First-principles data

Task: estimate the HSE06 on r2SCAN geometries result for an O atom (bonded to 3 In; 3.55 Å from the defect) at interstitial H (charge -1; as H on metal; nearest metals In at 1.7 Å, Zn at 2.4 Å, Zn at 2.4 Å, Zn at 2.5 Å and In at 2.8 Å) in amorphous In-Ga-Zn oxide (In:Ga:Zn = 3:1:2) (remark: such values missed their lab check; a learned potential made the glass; usually not the lowest form at this charge).
Answer: oxygen-17 quadrupolar coupling C_Q 6.62 MHz

Q: What does ωB97M-V/SMD//B3LYP-D4 give for the aqueous oxidation of the Si-Ge bond of SiH-Ge at a corner of a ten-atom cage cut from silicon and capped with H, as on a (111) face, with Si elsewhere (a cluster model of SiGe) by H2O2 (3 further explicit waters, etchant at 1 mol/L, multistep oxidation) (remark: this method missed its lab check; ωB97M-V's barriers for Ge and SiGe are far above those from measured etch rates)?
A: The gas-phase electronic energy term in the Gibbs free energy barrier ΔG‡ at 25 °C is 68.2 kJ/mol, the solvation contribution to the Gibbs free energy of activation (implicit solvent, 25 °C) is 19.9 kJ/mol, the zero-point energy contribution to the Gibbs free energy of activation at 25 °C is -3.3 kJ/mol, the thermal enthalpy component of the free energy barrier at 25 °C is -0.1 kJ/mol and the entropy term (-TΔS) of the free energy barrier at 25 °C is 54.6 kJ/mol.

Q: What does HSE06 hybrid DFT give for a regular Si-Si bond with added Cl near the interface of SiO2 on Si(001) (model 2) (1.9 Å into the Si from interface 1) (remark: one site in one model; the passivant doesn't stay bonded at the defect)?
A: The net magnetic moment (spin only) in charge state -1 is 0.00 Bohr magnetons and the IAO charge on the chlorine atom (q = -1) is -0.54 e.

Q: What does B3LYP-D4/C-PCM give for the intermediate in the aqueous cleavage of the Si-Cl bond of SiCl3-Cl by HF (3 further explicit waters, etchant at 1 mol/L, associative path; at this point: adduct)?
A: The r(Si–Cl_leaving) is 2.112 Å, the internuclear separation R(Si–F) of the new bond is 1.712 Å and the new bond–leaving group bond angle is 89 degrees.

Task: estimate the HSE06 ΔSCF on r2SCAN geometries result for glassy InGaZnO<sub>4</sub> (defect-free, quenched sample 8) (remark: such values missed their lab check; a learned potential made the glass).
Answer: change in mean BE(O 1s) − mean BE(In 3d) vs. crystalline In<sub>2</sub>O<sub>3</sub> 0.19 eV, change in the average O 1s − Ga 2p binding energy difference relative to crystalline β-Ga<sub>2</sub>O<sub>3</sub> -0.16 eV and change in mean BE(O 1s) − mean BE(Zn 2p) vs. crystalline ZnO -0.19 eV

Q: What does HSE06 on r2SCAN geometries give for a Zn atom (bonded to 4 O; 3.04 Å from the defect) at an O vacancy (charge 0; the missing O was bonded to 1 In and 3 Zn; nearest metals Zn at 1.7 Å, In at 1.9 Å, Zn at 1.9 Å, Zn at 2.2 Å and Zn at 3.0 Å) in amorphous indium-zinc oxide (1:3 In:Zn) (remark: such values missed their lab check; a learned potential made the glass; it may ionize in a larger cell; the sign means little, as η is near 1)?
A: The QCC C_Q for Zn-67 is -18.3 MHz.

Task: estimate the r2SCAN + T-matrix and Boltzmann transport result for substitutional zinc on the indium site (Zn<sub>In</sub>) in w-indium nitride (charge -1, no free-carrier scattering, averaged over directions) (remark: this method missed its lab check on dopants that give free carriers; the defect's scattering is probably a little low).
Answer: defect concentration n<sub>d</sub> that lowers κ<sub>L</sub> by 10% at 300 K 2.7e+19 per cm³ and defect concentration n<sub>d</sub> that lowers κ<sub>L</sub> by 50% at 300 K 4e+20 per cm³

Q: What does harmonic transition-state theory on optB88-vdW//rev-vdW-DF2 give for the reaction Ir(EtCp)* + O* → Ir(cyclo[C(CHCH3)CHCHCHCH])* + OH* on Ir(111) (remark: the same calculation in rev-vdW-DF2 missed its lab check on barriers)?
A: The log10 of the forward reaction rate per site in s⁻¹ at unit coverages and 200 °C is 1.1, the log10 of the forward reaction rate per site in s⁻¹ at unit coverages and 300 °C is 3.1, the log10 of the forward reaction rate per site in s⁻¹ at unit coverages and 400 °C is 4.6 and the 300 °C reverse rate constant per site at unit coverages, log10(k/s⁻¹) is 7.9.

Task: estimate the LC-ωPBE-D3(BJ)/SMD//B3LYP-D4 result for the aqueous Sn(OH)<sub>3</sub>-OSn(OH)<sub>3</sub> + HCl reaction (Sn–O cleavage, SnO<sub>2</sub> cluster model) (3 further explicit waters, etchant at 1 mol/L, its parts already together, a path on which the metal first binds the new group) (remark: this method missed its lab check; includes the metal's uptake of water; the metal may hold too few waters; forms with a further bridge, which can be much lower, were left out).
Answer: ΔG<sub>RC</sub> relative to isolated reactants (T = 25 °C) -92.5 kJ/mol, activation free energy ΔG‡ from the isolated reactants to TS1 at 25 °C (H transfer with formation of the Sn-Cl bond) -67.1 kJ/mol, G(intermediate) − G(separated reactants) at 25 °C (bond intact, new non-aqua ligand on the metal) -130.4 kJ/mol, G(TS2) − G(separated reactants) for the Sn–O bond-breaking step at 25 °C -82.1 kJ/mol and Gibbs free energy of the product complex relative to the separated reactants at 25 °C -100.0 kJ/mol

Task: estimate the ωB97M-V without VV10//ωB97X-D3(BJ) result for gaseous Hf(NEtMe)3 (name: tris(ethylmethylamido)hafnium) (remark: not checked against measurements).
Answer: mean static electronic polarizability ⟨α⟩ 29.2 Å³

Task: estimate the DFT-LDA result for an α-In2Se3-type monolayer of In2S3 (in a form that is polar, but stacked as AbBaC, on the polar form's lattice) (remark: not checked against measurements).
Answer: E − E<sub>polar</sub> 7.60 meV per 5-atom cell

Task: estimate the detailed balance with unit sticking on r2SCAN+rVV10//rev-vdW-DF2 result for the CH<sub>3</sub>CH<sub>2</sub>CHCH<sub>2</sub>/Ru(0001) adsorption system (remark: the same calculation in rev-vdW-DF2 missed its lab check on binding energies).
Answer: log10(k<sub>des</sub>/s⁻¹) at 200 °C -2.8, log10(k<sub>des</sub>/s⁻¹) at 300 °C 0.8 and log10(k<sub>des</sub>/s⁻¹) at 400 °C 3.3

Task: estimate the r2SCAN meta-GGA result for the gallium–sulfur complex (Ga<sub>i</sub>–S<sub>O</sub>) in beta-gallium oxide (charge +1, on the Ga site with 6 O at 1.94 to 2.08 Å and the O site with 3 Ga at 1.84 to 1.94 Å) (remark: such values missed their lab check, which had only other elements).
Answer: initial-state Ga 2p core-level binding energy shift relative to the pristine crystal for an atom 0.3 Å from the defect center 0.22 eV, initial-state Ga 2p core-level binding energy shift relative to the pristine crystal for an atom 2.0 Å from the defect center 0.27 eV, initial-state Ga 2p core-level binding energy shift relative to the pristine crystal for an atom 3.0 Å from the defect center 0.80 eV, initial-state Ga 2p core-level binding energy shift relative to the pristine crystal for an atom 4.3 Å from the defect center 0.51 eV, Ga 2p ΔBE (initial state, defective minus perfect crystal, 3-atom average at 4.4 Å from the defect center) 0.50 eV and initial-state Ga 2p core-level binding energy shift relative to the pristine crystal for an atom 5.7 Å from the defect center 0.52 eV

Task: estimate the ωB97M-V//ωB97X-D3(BJ) result for the gas-phase dissociation PdCl2(PMe3)⁺ → PdCl2 + PMe3⁺ (remark: not checked against measurements).
Answer: dissociation energy at 0 K 2.17 eV

Task: estimate the transition-state theory on ωB97M-V//PBE0-D3(BJ) result for the gas-phase reaction InCl2(StBu) → InCl2(SH) + Me2C=CH2 (remark: not checked against measurements).
Answer: log10(k∞/s⁻¹) at 200 °C -7.8, log10(k∞/s⁻¹) at 300 °C -3.9 and log10(k∞/s⁻¹) at 400 °C -1.1

Task: estimate the HSE06 hybrid DFT result for the germanium–fluorine complex (Ge<sub>Si</sub>–F<sub>O</sub>) in α-quartz silica (charge 0, spin 1/2, about C1 symmetry, nucleus: O with 2 Si at 1.62 Å, 3.24 Å from the atom with the most spin).
Answer: ¹⁷O isotropic hyperfine coupling constant -10.5 MHz, axial component of the ¹⁷O hyperfine tensor, (A∥ − A<sub>iso</sub>)/2 -1.98 MHz, eQV_zz/h at the ¹⁷O nucleus -5.40 MHz, η<sub>EFG</sub> 0.20, Voronoi atomic spin population ρ 0.023 electrons and s contribution to the site's PAW-sphere spin magnetisation 0.001 electrons